* Ba6Au2N (space group P21/c): r²SCAN cell volume per atom 39.0 Å3/atom
* Cs2Hg3S4 (space group Ibam): r2SCAN+rVV10 shifted to the HSE06 gap absorption threshold for vertical transitions at α = 1 μm⁻¹ 3.05 eV, computed E$_{onset}$ − E$_{g}$ 0.15 eV, absorption threshold for vertical transitions at α = 10 μm⁻¹ 3.70 eV, α at 589 nm (direct transitions only) 0.00 per μm, photovoltaic efficiency limit of a 0.5 μm film from direct optical transitions 4.3 %
* C$_{28}$H$_{32}$B$_{2}$N$_{8}$O$_{2}$S$_{4}$U (space group P-1): r2SCAN+rVV10 average N Bader charge -1.39 e, average H Bader charge 0.03 e, average U Bader charge 2.68 e, average B Bader charge 2.09 e, average C Bader charge 0.21 e, average O Bader charge -0.94 e
* La5P4Te (space group Immm): r2SCAN+rVV10 ε″ (interband, 0.5 eV) 5.6, ε″ (interband, 0.75 eV) 1.3, ε″ (interband, 1 eV) 0.50, ε″ (interband, 1.25 eV) 0.34, ε″ (interband, 1.5 eV) 1.9, ε″ (interband, 2 eV) 6.9
* ScZr$_{2}$In (space group I4/mmm): r²SCAN d ln M/d ln V 1.09, bulk modulus B 87.1 GPa
* BaSiH6 (space group R-3m): r²SCAN effective mass of conduction electrons within the a–b plane 0.66 m_0, electron effective mass m$_{e}$* along the c direction 0.27 m_0
* W2MoMnB4 (space group Pmm2): r²SCAN absorptive part ε$_{2}$ of the interband dielectric function averaged from 800 to 2500 nm 44
* BaPtGeSi2 (space group I4mm): r²SCAN single-crystal elastic constant C11 160 GPa, single-crystal elastic constant C12 59.8 GPa, single-crystal elastic constant C13 53.3 GPa, single-crystal elastic constant C33 141 GPa, single-crystal elastic constant C44 58.2 GPa, single-crystal elastic constant C66 51.3 GPa